r2SCAN predicts that tetragonal NbRhPdCu [I-4m2] has a n(Nb 4d) per atom summed over filled states of 4.1, a DOS-weighted average of E − EF over occupied Nb 4d states of -2.99 eV, a n(Rh 4d) per atom summed over filled states of 8.3, a DOS-weighted average of E − EF over occupied Rh 4d states of -2.78 eV, a n(Pd 4d) per atom summed over filled states of 9.2 and a DOS-weighted average of E − EF over occupied Pd 4d states of -3.88 eV. r2SCAN gives LiSbS2 [R-3] a C11 of 51.4 GPa, a C12 of 10.7 GPa, a C13 of 11.7 GPa, a C33 of 34.7 GPa, a C44 of 13.3 GPa and a C14 of -1.3 GPa.